orthorhombic BPd in Cmcm; vdW-DF-cx; calculated bandgap energy 0.00 eV
tetragonal AuCs₅O₂Te in P4/mmm; OFR2; calculated bandgap energy 1.13 eV